Simulation summary

Bi<sub>2</sub>Hf<sub>31</sub>Ti<sub>11</sub>O<sub>88</sub> (P1); r2SCAN meta-GGA; formation energy -3.52 eV/atom
In<sub>2</sub>TeSe<sub>4</sub> (I4/m); r2SCAN+rVV10; formation energy -0.49 eV/atom
L12 TiPt<sub>3</sub>; r2SCAN meta-GGA; formation energy -0.92 eV/atom
NiTe3 (P-3m1); r2SCAN+rVV10; formation energy -0.10 eV/atom